Simulation summary

1. titanium trialuminide (I4/mmm, No. 139), germanium substituting for aluminum (Ge_Al), energetically preferred site among the inequivalent ones: RPBE on r²SCAN geometries (remark: not checked against measurements) solution energy of Ge relative to bulk Ge and bulk Al -0.06 eV